Crystal	Symmetry	System	Theory	Computed band gap Eg [eV]
SrHN	Pnma	-	revM06	4.71
SrMgAl4	P6/mmm	-2% uniaxial strain along [11-20]	r2SCAN meta-GGA	0.00
In2Ga4NP4As	P1	-	r²SCAN+D3(BJ)+SOC	0.66
ordered In0.5Al0.5P0.75Sb0.25	Cm, No. 8	-	HSE06 hybrid DFT	1.44